First-principles data

Calculations on NaUGeO$_5$ (C2/c) with r2SCAN+U yield an electrons per atom (filled shells, Ge 4p) of 0.9, a band centre from the valence band top (filled shells, Ge 4p) of -4.68 eV, an electrons per atom (filled shells, O 2p) of 4.8 and a band centre from the valence band top (filled shells, O 2p) of -2.96 eV.
With r2SCAN+U+rVV10, we obtain for cesium thallium manganese chloride (CsTlMn$_2$Cl$_6$) (C2/c) (remark: elastically unstable) a density of 3.60 g/cm³.
With r2SCAN+rVV10, we obtain for C17H19ClN2O3 (C2) a mean Bader charge (C) of 0.25 e, a mean Bader charge (H) of 0.15 e, a mean Bader charge (O) of -1.20 e, a mean Bader charge (N) of -1.37 e and a mean Bader charge (Cl) of -0.78 e.
With r2SCAN+rVV10, we obtain for MgPt3O8 (R-3m) (remark: metallic, and in good metals electrons carry most of the heat) a bulk over shear modulus of 1.86, a longitudinal sound speed of 4.05 km/s, a transverse sound speed of 2.26 km/s, a mean sound speed of 2.52 km/s, a Debye temperature of 332 K and a minimum lattice thermal conductivity of 0.93 W/(m K).
Calculations on PuOs$_2$ intermetallic (P6$_3$/mmc) with r²SCAN yield a site moments (Pu) of 4.65 μB.
Calculations on Li2NpSnBr8 (P-1) with r2SCAN+U yield a site moments (Np) of 2.99 μB.
With r²SCAN, we obtain for BaZnOS (Pca21) an energy above hull of 96 meV/atom, a cohesive energy of 4.28 eV/atom and a density of 4.93 g/cm³.
With r²SCAN, we obtain for Sr$_2$MgAg$_2$ intermetallic (C2/c) an electrons per atom (filled shells, Ag 4d) of 9.9 and a band centre from the Fermi level (filled shells, Ag 4d) of -5.05 eV.